r2SCAN+rVV10 predicts that polar orthorhombic Hf<sub>0.5</sub>Zr<sub>0.5</sub>O<sub>2</sub> (S.G. 29, Pca21), 3.12% O site vacancies, uncompensated ((001) epitaxial film, -2% biaxial strain, alloy modeled by one Hf<sub>16</sub>Zr<sub>16</sub>O<sub>62</sub> SQS) has a mean Born effective charge of Hf of 5.29 e, a mean Born effective charge of Zr of 5.13 e and a mean Born effective charge of O of -2.69 e.